DFT results

compound, symmetry, case, method, ionization energy [eV]
Nb2CO2Se, P21, "(100) surface, 10.9 Å film", HSE06@PBE, 6.8